{"formula": "SrGeTa2O8", "sg": "C2/m", "xc": "HSE06", "calculated E_gap [eV]": 5.95}
{"formula": "MgHg₄S₃Te₂", "sg": "R3m, #160", "xc": "AM05", "calculated E_gap [eV]": 0.00}